Task: estimate the rVV10 result for ordered PtSe1.5Te0.5 in P3m1.
Answer: density of states within about 0.4 eV of the Fermi level 0.345 states/eV per atom

Task: estimate the HSE06 result for TiMo2Si2C5 in P3m1.
Answer: density of states within about 0.4 eV of the Fermi level 0.359 states/eV per atom

Q: What does r²SCAN give for neutral interstitial Mo (Mo_i) in Ta2VMoC2 in P3m1 (24-atom cell)?
A: The density of states within about 0.4 eV of the Fermi level is 0.440 states/eV per atom.

Q: What does PBEsol give for HfZrBi in Pnma?
A: The density of states within about 0.4 eV of the Fermi level is 0.777 states/eV per atom, the shear modulus (Hill average) is 41.47 GPa, the Young's modulus (Hill average) is 110.3 GPa, the Poisson's ratio (Hill average) is 0.330, the longitudinal speed of sound in a polycrystal is 3.755 km/s and the transverse speed of sound in a polycrystal is 1.890 km/s.

Task: estimate the HSE12s result for a Ni dopant on a Pt site (Ni_Pt) in L12 CoPt3 (1 in 24).
Answer: density of states within about 0.4 eV of the Fermi level 0.499 states/eV per atom, spin polarisation near the Fermi level -11.73 % and largest spin moment on one atom 2.668 μB

Q: What does HSE06 give for a P dopant on a C site (P_C) (next to 4 Ge) in ordered Sn0.5Ge2.5C in Cm (1 in 8)?
A: The density of states within about 0.4 eV of the Fermi level is 0.102 states/eV per atom.

Q: What does HSE06 give for MgZn2-type YbCd2?
A: The density of states within about 0.4 eV of the Fermi level is 0.421 states/eV per atom.

Task: estimate the HSE06 result for ZrAgPdSn in F-43m.
Answer: density of states within about 0.4 eV of the Fermi level 0.313 states/eV per atom

Q: What does HSEsol give for a neutral Pt vacancy (V_Pt) in CaPtP in P-3m1 (54-atom cell) (remark: doubtful)?
A: The density of states within about 0.4 eV of the Fermi level is 0.433 states/eV per atom.

Task: estimate the HSE06 result for a neutral Nb vacancy in NbFe2 in Fd-3m (24-atom cell).
Answer: density of states within about 0.4 eV of the Fermi level 0.494 states/eV per atom, spin polarisation near the Fermi level 27.06 %, net spin moment of the cell 34.34 μB and largest spin moment on one atom 3.054 μB

Task: estimate the OFR2 result for TiCoSi in P-62m (remark: doubtful: the average over energy may be far from the value at the Fermi level itself, and can even change the other way).
Answer: density of states within about 0.4 eV of the Fermi level 0.673 states/eV per atom

Task: estimate the HSE06 result for Nb substituting for Ta (site 1 of 2) in Ta2MoSi2C5 in P3m1 (12.5% Nb).
Answer: density of states within about 0.4 eV of the Fermi level 0.328 states/eV per atom

Task: estimate the r2SCAN+rVV10 result for a neutral Ni vacancy (site 2 of 4) in Ni9Zn2Sb in P4/mmm (48-atom cell).
Answer: density of states within about 0.4 eV of the Fermi level 0.778 states/eV per atom, spin polarisation near the Fermi level -47.30 %, net spin moment of the cell 11.41 μB and largest spin moment on one atom 0.585 μB

Q: What does r2SCAN+rVV10+SOC give for a Zn dopant on a Pd site (Zn_Pd) (4-fold site) in MgLa2Pd3As4 in C222 (1 in 9)?
A: The density of states within about 0.4 eV of the Fermi level is 0.268 states/eV per atom.

Q: What does HISS give for Mg substituting for In (site 1 of 4) in CaY2In9 in P4/mmm (1 in 18)?
A: The density of states within about 0.4 eV of the Fermi level is 0.350 states/eV per atom.

Task: estimate the HSE06 result for Rh2ZnGe in P4/mmm.
Answer: density of states within about 0.4 eV of the Fermi level 0.293 states/eV per atom

Task: estimate the WC result for Ba2LaTi2O7 in I4/mmm.
Answer: density of states within about 0.4 eV of the Fermi level 0.295 states/eV per atom

Task: estimate the LDA result for a neutral Ge vacancy (site 6 of 13) in Sn3Ge13 in Cm (48-atom cell).
Answer: density of states within about 0.4 eV of the Fermi level 0.177 states/eV per atom

Q: What does r2SCAN+rVV10 give for a neutral Ni vacancy (site 4 of 7) in CoPdNi10 in Imm2 (36-atom cell)?
A: The density of states within about 0.4 eV of the Fermi level is 1.266 states/eV per atom, the spin polarisation near the Fermi level is -76.44 %, the net spin moment of the cell is 28.2 μB and the largest spin moment on one atom is 2.090 μB.

Q: What does LAK give for modified-fluorite ruthenium(IV) oxide?
A: The density of states within about 0.4 eV of the Fermi level is 0.498 states/eV per atom.

Q: What does optB88-vdW give for Ba3Ru2BiO9 in P-3m1?
A: The density of states within about 0.4 eV of the Fermi level is 0.586 states/eV per atom.

Task: estimate the HSE06 result for GdY2Zn6Al6 in Fmmm.
Answer: density of states within about 0.4 eV of the Fermi level 0.224 states/eV per atom, spin polarisation near the Fermi level -2.75 %, largest spin moment on one atom 7.173 μB and energy of mixing from YZn2Al2 and GdZn2Al2 in the I4/mmm structure 0.047 meV/atom

Task: estimate the PBEsol result for Zn2Au10Ga9Sb9 in Cm (middle pair).
Answer: density of states within about 0.4 eV of the Fermi level 0.366 states/eV per atom

Q: What does r²SCAN give for ordered Zr0.25Ti0.75CoGe in Cm?
A: The density of states within about 0.4 eV of the Fermi level is 0.776 states/eV per atom and the energy of mixing from TiCoGe and ZrCoGe in the P63mc structure is 9.703 meV/atom.

Task: estimate the SG4 result for neutral interstitial C (C_i) in Y5CN4 in R-3m (30-atom cell).
Answer: density of states within about 0.4 eV of the Fermi level 0.115 states/eV per atom

Task: estimate the vdW-DF2 result for a neutral S vacancy (V_S) (site 2 of 2) in ZrPt2S2Te4 in P3m1 (36-atom cell).
Answer: density of states within about 0.4 eV of the Fermi level 0.378 states/eV per atom

Q: What does r2SCAN+SOC give for an As dopant on a Sb site (As_Sb) in TiPd2Sb in P4/mmm (1 in 8)?
A: The density of states within about 0.4 eV of the Fermi level is 0.671 states/eV per atom.

Task: estimate the HSE06 result for Ag3VF8 in C222.
Answer: density of states within about 0.4 eV of the Fermi level 0.095 states/eV per atom

Q: What does optB88-vdW give for a neutral Pt vacancy (next to 3 Ga) in Mg4Pt2GaSi in P-6m2 (32-atom cell)?
A: The density of states within about 0.4 eV of the Fermi level is 0.211 states/eV per atom.

Task: estimate the PBEsol result for a neutral Pd vacancy (V_Pd) (site 2 of 7) in Pd11In5 in P2/m (32-atom cell).
Answer: density of states within about 0.4 eV of the Fermi level 0.424 states/eV per atom

Task: estimate the PBEsol result for a neutral Au vacancy (V_Au) (site 3 of 3) in Mg2Sc2Au3Zn in P-4m2 (32-atom cell).
Answer: density of states within about 0.4 eV of the Fermi level 0.528 states/eV per atom

Q: What does HISS give for an Ag dopant on a Pt site (Ag_Pt) in PtAu2Zn in I-4m2 (1 in 8)?
A: The density of states within about 0.4 eV of the Fermi level is 0.197 states/eV per atom.